Calculated properties

crystal & case & functional & remark & net W GPC at 100 °C [atoms/nm²] & net W GPC at 200 °C [atoms/nm²] & net W GPC at 300 °C [atoms/nm²] & net W GPC at 400 °C [atoms/nm²] \\
\hline
thermal ALD of W on W(110) from WBr5, then HCOOH & doses: 10 Pa for 2 s then 100 Pa for 10 s, with 5 s purges & a mean-field microkinetic model on RPBE//rev-vdW-DF2 (worse than guessing on published processes) & this model missed its lab check; saturation is unsure, as dense layers rebuild the surface; no growth of W; that may be false, as this functional puts deposition too far uphill & 0.00 & 0.00 & 0.00 & 0.00 \\